{"compound": "bare zinc-blende ZnS(110)", "system": "surface Zn atom (bonded to 3 S, and to N of the adsorbate; level with the adsorbate-free surface's top heavy atom) beside intact adsorbed SiMe3(NMe2), adsorbed at an areal density of 0.82/nm²", "method": "r2SCAN ΔSCF on r2SCAN+rVV10 geometries", "remark": "its lab check passed, but had no case like this; its calibration, in a metal, may not carry over", "core-level Zn 2p3/2 binding energy (from the vacuum level of the adsorbate-free surface, calibrated to one measured line) [eV]": 1027.09}
{"compound": "bare (01-12) surface of α-Fe2O3", "system": "reaction Fe* + CH3OH(g) → Fe(OCH3)* + H* (on O) at a top Fe atom (originally bonded to 5 O), 1.35 nm² surface cell", "method": "r2SCAN+rVV10", "remark": "not checked against measurements", "reaction energy of the ligand's uptake [eV]": -1.30}
{"compound": "α-alumina", "system": "Ta in an interstitial position, charge +2, spin 1/2, about Ci symmetry, nucleus: Al with 6 O at 1.80 to 2.01 Å, 2.9 Å from the atom with the most spin, mean of 2 alike", "method": "DD-PBE0 on HSE06 geometries", "remark": "this charge is never the stable one", "net spin on the atom (in its Voronoi cell) [electrons]": 0.005}
{"compound": "titanium disilicide (TiSi2)", "space_group": "Cmcm, #63", "system": "Pt on the Ti site, Δμ_i ≤ 0 and vacancy E_f ≥ 0 as the only bounds on the rich limits, no limits from other compounds", "method": "PBEsol on r2SCAN geometries", "remark": "not checked against measurements", "solution energy (Ti-rich, Pt from bulk Pt) [eV]": 2.74, "solution energy (Si-rich, Pt from bulk Pt) [eV]": 0.72}
{"compound": "1 ML H(fcc)/Ru(0001)", "system": "C atom (in a molecule with no bond to the surface; bonded to H, O and 2 C) of intact adsorbed AlMe2(OiPr), adsorbed at an areal density of 0.99/nm²", "method": "RPBE ΔSCF on r2SCAN+rVV10 geometries", "remark": "its lab check passed, but had no case like this; at best metastable, as a reacted form is lower", "core-level C 1s binding energy (from the Fermi level, calibrated to one measured line) [eV]": 285.27}
{"compound": "rutile SnO2(110), hydroxylated with 4.7 terminal OH/nm² and 4.7 bridging OH/nm²", "system": "reaction O-InCl2* + H2O → O-InCl(OH)* + HCl (co-reactant's ligand exchange; following O-H* + InCl3 → O-InCl2* + HCl; the grafted In is bonded to one O and one OH of the surface), 1.29 nm² surface cell", "method": "transition-state theory on RPBE//r2SCAN+rVV10", "remark": "r2SCAN+rVV10 missed its lab check on barriers; sensitive to the slab's thickness", "log10 of the rate of crossing the barrier in s⁻¹ (from the gas at 1 Torr, per free site, 100 °C)": -6.5, "log10 of the rate of crossing the barrier in s⁻¹ (from the gas at 1 Torr, per free site, 200 °C)": -4.8, "log10 of the rate of crossing the barrier in s⁻¹ (from the gas at 1 Torr, per free site, 300 °C)": -3.7, "log10 of the rate of crossing the barrier in s⁻¹ (from the gas at 1 Torr, per free site, 400 °C)": -2.9, "log10 of the rate constant of crossing the barrier in s⁻¹ (from the adsorbed state, 100 °C)": -0.7, "log10 of the rate constant of crossing the barrier in s⁻¹ (from the adsorbed state, 200 °C)": 2.1}
{"compound": "diamond-cubic germanium", "system": "substitutional Hg dopant, measured cell parameters, net charge -1, electron spin 1/2, defect symmetry close to Cs", "method": "PBEsol on HSE06 geometries", "remark": "probably depends on the cell's size; sensitive to the k-mesh", "net spin on all the Ge atoms [electrons]": 0.93, "net spin on all the Hg atoms [electrons]": 0.07}
{"compound": "2H-aluminum nitride", "system": "Ca on the Al site neighboring H in an interstitial position, charge -1, spin 1/2, about Cs symmetry, nucleus: N with 3 Al at 1.82 to 1.85 Å and 1 Ca at 2.21 Å, 2.13 Å from the atom with the most spin, mean of 2 alike", "method": "HSE06", "remark": "this charge is never the stable one", "principal ¹⁴N hyperfine value (smallest in size) [MHz]": 11.4, "principal ¹⁴N hyperfine value (middle in size) [MHz]": 11.4, "principal ¹⁴N hyperfine value (largest in size) [MHz]": 29.4, "core-polarization part of the isotropic ¹⁴N hyperfine coupling [MHz]": -5.71}
{"compound": "Pca2₁ HfO2 with 6.25% Y on cation sites, compensated by vacancies on 1.56% of O sites", "system": "in-plane cell vectors of the polar phase's (001) plane scaled by -1% biaxial strain, own orientation of lowest energy, one special quasi-random Hf30Y2O63 cell", "method": "PBEsol", "remark": "not checked against measurements", "shortest edge of the pseudocubic cell [Å]": 4.983, "middle edge of the pseudocubic cell [Å]": 5.105, "longest edge of the pseudocubic cell [Å]": 5.189}
{"compound": "bromellite (beryllium oxide)", "system": "B on the Be site, N↑ − N↓ equivalent to 0 μB at q = +1 and 1 μB at q = 0", "method": "HISS", "remark": "one charge is never the lowest (negative U); from an extrapolated curve; such values missed their lab check", "relaxation energy (charge 0, from the geometry of charge +1) [eV]": 3.94}
{"compound": "low-cristobalite SiO2 (101) facet terminated by single silanols at 4.9/nm²", "system": "Ni atom (in C5H5Ni; bonded to 5 C, and to O of the surface) of the adsorbed product of the step O-H* + NiCp2 → O-Ni(C5H5)* + CpH, adsorbed at an areal density of 0.61/nm²", "method": "r2SCAN ΔSCF on r2SCAN+rVV10 geometries", "remark": "its lab check passed, but had no case like this; its calibration, in a metal, may not carry over; the product may have lower forms; less sure, as electrons probably drifted into a level that the hole pulls down; about the mean of a spin-split line; functionals disagree widely; less sure for a transition metal in a compound", "core-level Ni 2p3/2 binding energy (from the vacuum level of the adsorbate-free surface, calibrated to one measured line) [eV]": 860.60}
{"compound": "N_O with added H near the a-HfO2/a-InGa3Zn2O8 interface", "system": "within non-crystalline InGa3Zn2O8, 2.3 Å from interface no. 1", "method": "HISS", "remark": "one site in one model; the passivant doesn't stay bonded at the defect; includes a wider rearrangement of the stack; its depth differs with its charge; the same calculation in HSE06 missed its lab check", "transition level above valence band of amorphous InGa3Zn2O8 (+6/+5) [eV]": 1.23, "transition level above valence band of amorphous InGa3Zn2O8 (+5/0) [eV]": 2.46}
{"compound": "Si dangling bond (backed by three Si) with added F near the interface of HfO2/SiO2 on Si(001)", "system": "depth 0.6 Å in the Si, upper (001) face against SiO2, interface 1", "method": "HSE06", "remark": "one site in one model", "net spin moment (charge state 0) [μB]": 0.00, "length of the F atom's shortest bond, to Si (charge state 0) [Å]": 1.609, "intrinsic atomic orbital (IAO) charge of the F atom (charge state 0) [e]": -0.54}
{"compound": "As_Ga defect near the Al2O3-on-In0.5Ga0.5As(110) interface", "system": "0.9 Å into the In0.5Ga0.5As from interface 2, the lower (110) face of In0.5Ga0.5As against Al2O3, at a site bonded to 3 As + 1 O, Fermi level at the VBM of In0.5Ga0.5As, against grey As and α-Ga", "method": "r²SCAN", "remark": "one site in one model; not checked against measurements", "formation energy (charge 0) [eV]": 1.20}
{"compound": "one tin atom on an unsupported, defect-free monolayer of 1T-PtSe2", "method": "rev-vdW-DF2 on r2SCAN+rVV10 geometries", "remark": "the same calculation in r2SCAN+rVV10 missed its lab check; may not be converged; at its deepest site the atom has taken the place of one Pt, which it pushed off", "binding energy (at its deepest site, against the free atom, positive if bound) [eV]": 2.15}
{"compound": "the aqueous cleavage of the Si-N bond of Si(CH3)(OH)2-NHSiH3 (a cluster model of SiCN) by HF2⁻ with NH4⁺", "system": "3 further explicit waters, etchant at 1 mol/L, its parts already together, associative path", "method": "ωB97M-V/SMD//B3LYP-D4", "remark": "this method missed its lab check", "Gibbs energy of the reactant complex relative to the separated reactants (25 °C) [kJ/mol]": 31.4, "Gibbs energy of the first transition state relative to the separated reactants (Si-F forms, 25 °C) [kJ/mol]": 60.5, "Gibbs energy of the first intermediate relative to the separated reactants (adduct, 25 °C) [kJ/mol]": 49.8, "Gibbs energy of the second transition state relative to the separated reactants (H transfer, 25 °C) [kJ/mol]": 61.2, "Gibbs energy of the second intermediate relative to the separated reactants (adduct, 25 °C) [kJ/mol]": 13.2, "Gibbs energy of the product complex relative to the separated reactants (25 °C) [kJ/mol]": -23.7}